DFT results

1. molybdenum disulphide, freestanding sheet, +1% uniaxial strain along a shortest lattice vector: non-SCC DFTB+LJ (tight binding) average electron effective mass 0.59 m_0
2. olivine-type Mg2SnS4, +2.4% uniaxial strain along [010], other dimensions held: DFT-LDA average electron effective mass 0.23 m_0
3. B4N3P (Pmm2, no. 25): PBE+D3(BJ) average electron effective mass 0.32 m_0
4. BaPO2I (Cmcm): GGA-PBEsol average electron effective mass 1.05 m_0
5. YAlGa2N4 (Pm, no. 6): GGA-PBE average electron effective mass 0.22 m_0
6. ScGaO3 (C2/m, no. 12): GGA-PBEsol average electron effective mass 0.56 m_0
7. BiSb3Se6, sheet: GGA-PBE average electron effective mass 0.12 m_0
8. CaZnO2 (R3m, no. 160): r²SCAN average electron effective mass 0.29 m_0
9. β-quartz germania, at 4 GPa: optB88-vdW average electron effective mass 0.40 m_0
10. YGaInN3 (P3m1, no. 156): DFT-LDA average electron effective mass 0.15 m_0
11. Os4GeSi3 (R3, no. 146): GGA-PBEsol (remark: doubtful) average electron effective mass 1.25 m_0
12. Cd3Zn2S3Se2 (R3m, no. 160), -4.5% uniaxial strain along [1-100], other dimensions held: mBJ average electron effective mass 0.23 m_0
13. InAlO3 (P6_3/mmc, no. 194), +1.5% biaxial strain in the (0001) plane: LAK average electron effective mass 0.29 m_0
14. SnSi4C5 (Imm2, no. 44), -1% biaxial strain in the (001) plane: GGA-PBEsol average electron effective mass 0.29 m_0
15. H2HfWO6 (R-3, no. 148): GGA-PBE average electron effective mass 0.65 m_0
16. Sc2Ga2AlN5 (C2/m, no. 12), on the lattice of Sc2In2AlN5: GGA-PBEsol average electron effective mass 0.51 m_0
17. HgCd3S4 (P3m1, no. 156): GGA-PBE average electron effective mass 0.08 m_0
18. monoclinic zirconium dioxide: WC average electron effective mass 1.31 m_0
19. AuHO (Aem2, no. 39), -0.8% biaxial strain in the (100) plane: optB86b-vdW (remark: doubtful: the gap is so narrow that the bands may be inverted) average electron effective mass 0.69 m_0
20. Ga3AlN4 (Pm, no. 6), at 10 GPa: PBEsol+D3 average electron effective mass 0.23 m_0
21. Zn3SeTe2 (I-4m2, no. 119), +2.4% uniaxial strain along [001], other dimensions held: mBJ average electron effective mass 0.18 m_0
22. GeSi2N4 (Pm, no. 6), at 3 GPa: DFT-LDA average electron effective mass 0.54 m_0
23. TaNb2VO10 (Pm, no. 6), +1% uniaxial strain along [010]: PBEsol+U (remark: doubtful: the differences between the cells may be largely numerical noise or rounding) average electron effective mass 1.52 m_0
24. InGaN2 (Cm): GLLB-SC average electron effective mass 0.10 m_0